Q: What does rev-vdW-DF2 give for Al$_2$ZnSe$_4$ (R$\bar{3}$m) (+3% biaxial strain in the (0001) plane)?
A: The directionally averaged hole effective mass (harmonic mean) is 0.745 m_0, the strain energy is 14.70 meV/atom and the average of the two in-plane principal stresses (tension taken as positive) is 3.215 GPa.

Task: estimate the PET-OMat-S (machine-learned potential) result for Mg$_5$Ti$_3$ (Pmmm).
Answer: V/N 20.0 A^3/atom

Q: What does PET-OMAD-S (machine-learned potential) give for ordered Hf$_{0.6}$Zr$_{0.4}$N (C2/m) (remark: without LO-TO splitting)?
A: The highest Γ-point phonon frequency is 555 cm-1.

Task: estimate the DFT (r2SCAN) result for Sr2Mg2SiGe (P21/m).
Answer: length of lattice vector a 8.813 Å, b-axis lattice constant 4.545 Å, cell parameter along the c axis 8.813 Å, theoretical density 3.456 g/cc, ⟨d$_{NN}$⟩ 2.977 Å and conventional unit-cell parameter β 117.9 degrees

Task: estimate the AK13 result for Sc2ZnGeO5 (P3m1).
Answer: directionally averaged hole effective mass (harmonic mean) 2.543 m_0

Task: estimate the PET-OMat-S (machine-learned potential) result for Pt$_6$TaTi$_5$ (Cmmm).
Answer: V/N 15.7 A^3/atom

Q: What does hybrid DFT (HSE06) give for GaFeV (I4mm)?
A: The frequency of the lowest Γ-point optical mode (negative values denote imaginary frequencies) is 159.1 cm-1.

Task: estimate the DFT (PBEsol) result for Ge$_3$SeTe$_2$ (Pmmn).
Answer: V/N 24.4 A^3/atom

Q: What does PBEsol+DMFT give for Al$_6$Ga$_4$TiHf (I$\bar{4}$2m)?
A: The maximum dynamically screened moment of a d shell in the paramagnetic state is 0.101 Bohr magnetons, the instantaneous d-shell moment (maximum over sites) is 1.654 Bohr magnetons and the quasiparticle mass enhancement is 1.042.

Task: estimate the PET-OMat-S (machine-learned potential) result for Na2InAlS4 (I-4).
Answer: bulk elastic modulus 33 GPa

Task: estimate the WC result for PbNiFe$_2$ (P4/mmm).
Answer: magnetic moment 1.27 Bohr magnetons per atom

Task: estimate the DFT (r2SCAN) result for WUB$_4$ (Cmmm) (+3% biaxial strain in the (001) plane) (remark: doubtful).
Answer: magnetic moment 0.34 Bohr magnetons per atom